r²SCAN gives Zn2CuAl2Te6 (P1) a mean distance from Cu to its 4 nearest neighbours of 2.572 Å.
HSE gives trigonal Y6PdBi2 (P31m) a density of states within about 0.4 eV of the Fermi level of 0.943 states/eV per atom.